Within HISS, monoclinic InMg₆Ba₂ (C2/m) (remark: doubtful) is found to have a density of states within about 0.2 eV of the Fermi level of 0.449 states/eV per atom.
Within vdW-DF-C09, hexagonal Sn₂Al₃CoLa₃ (P6̄2m) is found to have a density of states within about 0.2 eV of the Fermi level of 0.532 states/eV per atom.
The (001) surface of Ag8Al (I4/mmm) (8.1 Å film) was studied in SG4 (remark: doubtful: the k-mesh, or the interpolation on it, may be too coarse), where its density of states within about 0.2 eV of the Fermi level equals 0.377 states/eV per atom.
Within SOGGA, hexagonal PbAgLa (112̄0) (P6₃mc) (slab thickness = 9.7 Å) is found to have a density of states within about 0.2 eV of the Fermi level of 0.336 states/eV per atom.
Within r2SCAN+SOC, rhombohedral AlAg₆ (0001) (R3̄) (slab thickness = 7.0 Å) (remark: doubtful) is found to have a density of states within about 0.2 eV of the Fermi level of 0.335 states/eV per atom.
Within PBEsol, the (001) surface of Pt6NiZn2 (Fmmm) (11.7 Å film) is found to have a density of states within about 0.2 eV of the Fermi level of 0.967 states/eV per atom.
Within LDA, tetragonal ZnRu₂Cr (P4/mmm) is found to have a density of states within about 0.2 eV of the Fermi level of 0.939 states/eV per atom and a mean Fermi velocity of 2.907 10⁵ m/s.
A (110) film of Sr2PdAg (about 13 Å thick, with Li for the outermost Ag) was studied in LDA (remark: doubtful), where its density of states within about 0.2 eV of the Fermi level equals 0.560 states/eV per atom.
trigonal Al₂CrV₃C₂ (112̄0) (P3m1) (slab thickness = 5.7 Å) was studied in r²SCAN (remark: doubtful), where its density of states within about 0.2 eV of the Fermi level equals 0.597 states/eV per atom, its spin polarisation near the Fermi level equals 10.79 % and its largest spin moment on one atom equals 2.740 μB.
Within HSE06, the (110) surface of Mn3Fe4 (C2/m) (11.4 Å film) is found to have a density of states within about 0.2 eV of the Fermi level of 0.386 states/eV per atom, a spin polarisation near the Fermi level of -36.95 % and a largest spin moment on one atom of 3.731 μB.
tetragonal Co₈Ta (110) (I4/mmm) (slab thickness = 10.6 Å) was studied in r2SCAN+rVV10, where its density of states within about 0.2 eV of the Fermi level equals 0.686 states/eV per atom, its spin polarisation near the Fermi level equals -41.17 % and its largest spin moment on one atom equals 1.834 μB.
Within PBEsol, a (112̄0) slab of CaGe₂ (~10 Å thick, outermost Ca replaced by Sr) is found to have a density of states within about 0.2 eV of the Fermi level of 0.518 states/eV per atom.
Within HSE06, hexagonal Al₃Ga₂PtSc₃ (101̄0) (P6̄2m) (slab thickness = 11.5 Å) is found to have a density of states within about 0.2 eV of the Fermi level of 0.447 states/eV per atom.
The (101) surface of NaPoSe2 (I41/amd) (10.7 Å film) was studied in AM05, where its density of states within about 0.2 eV of the Fermi level equals 0.175 states/eV per atom.
Within PBEsol+D3, tetragonal Al₅Cu (101) (P4/mmm) (slab thickness = 13.6 Å) (remark: doubtful) is found to have a density of states within about 0.2 eV of the Fermi level of 0.337 states/eV per atom.
Within PBEsol, rhombohedral GaZnAg₂Ca₄ (112̄0) (R3̄m) (slab thickness = 12.8 Å) is found to have a density of states within about 0.2 eV of the Fermi level of 0.707 states/eV per atom.
Within PBEsol, a (110) film of V2Mo (about 11 Å thick) is found to have a density of states within about 0.2 eV of the Fermi level of 1.058 states/eV per atom.
hexagonal AlCrTaC (101̄0) (P6₃mc) (slab thickness = 5.1 Å) was studied in r2SCAN+SOC, where its density of states within about 0.2 eV of the Fermi level equals 0.429 states/eV per atom, its largest spin moment on one atom equals 3.046 μB and its largest orbital moment on one atom, in size equals 0.033 μB.
monoclinic IrY₂Si₂ (C2/m) was studied in HSE06, where its density of states within about 0.2 eV of the Fermi level equals 0.489 states/eV per atom.
monoclinic Ga₂Zn₂Mn₃ (100) (C2/m) (slab thickness = 9.0 Å) was studied in PBEsol, where its density of states within about 0.2 eV of the Fermi level equals 0.801 states/eV per atom, its spin polarisation near the Fermi level equals -25.53 % and its largest spin moment on one atom equals 2.946 μB.
cubic GaCoRuZr (110) (F4̄3m) (slab thickness = 4.3 Å) was studied in r²SCAN, where its density of states within about 0.2 eV of the Fermi level equals 0.753 states/eV per atom.
cubic Ni₃Rh (111) (Pm3̄m) (slab thickness = 4.1 Å) was studied in rVV10, where its density of states within about 0.2 eV of the Fermi level equals 1.618 states/eV per atom, its spin polarisation near the Fermi level equals -69.58 %, its largest spin moment on one atom equals 0.976 μB, its magnetocrystalline anisotropy (positive for an easy axis) equals 0.143 meV/atom, its magnetocrystalline anisotropy per area of the film (positive for an easy axis) equals 0.798 mJ/m² and its orbital moment of the most magnetic element equals 0.087 μB.
Within HSE06, orthorhombic MoW₂Nb₂Ta (010) (Amm2) (slab thickness = 9.0 Å) is found to have a density of states within about 0.2 eV of the Fermi level of 0.687 states/eV per atom.
Within r²SCAN, orthorhombic Ga₅Co₂Sr (100) (Immm) (slab thickness = 7.9 Å) is found to have a density of states within about 0.2 eV of the Fermi level of 0.713 states/eV per atom.
tetragonal Al₃AgMn₂ (110) (P4/mmm) (slab thickness = 7.8 Å) was studied in HSE06 (remark: doubtful), where its density of states within about 0.2 eV of the Fermi level equals 0.340 states/eV per atom.
Within OFR2, trigonal HfTiCrN₃ (P3m1) (remark: not the ground state) is found to have a density of states within about 0.2 eV of the Fermi level of 0.353 states/eV per atom, a spin polarisation near the Fermi level of -4.90 % and a largest spin moment on one atom of 2.161 μB.
tetragonal NiY₅Se₄ (I4/m) was studied in r²SCAN, where its density of states within about 0.2 eV of the Fermi level equals 0.663 states/eV per atom.
hexagonal ScYCS (P6₃mc) was studied in PBEsol, where its density of states within about 0.2 eV of the Fermi level equals 0.064 states/eV per atom, its shear modulus (Hill average) equals 83.07 GPa, its Young's modulus (Hill average) equals 203.1 GPa, its elastic constant C11 equals 224.7 GPa, its elastic constant C12 equals 72.50 GPa and its elastic constant C13 equals 61.59 GPa.
tetragonal V₃Ti (100) (P4/nmm) (slab thickness = 7.5 Å) was studied in LDA, where its density of states within about 0.2 eV of the Fermi level equals 1.297 states/eV per atom.
Within PBEsol, tetragonal CdSnSe₂ (110) (P4/mmm) (slab thickness = 8.7 Å) is found to have a density of states within about 0.2 eV of the Fermi level of 0.137 states/eV per atom.
A (010) slab of RhIrW (thickness ≈ 9 Å, indices referred to the ordered cell, Ru substituted for the outermost Ir) was studied in r²SCAN, where its density of states within about 0.2 eV of the Fermi level equals 1.113 states/eV per atom.
Within HSE06, tetragonal Pt₄Rh₄Mo (100) (I4/mmm) (slab thickness = 8.2 Å) is found to have a density of states within about 0.2 eV of the Fermi level of 0.819 states/eV per atom.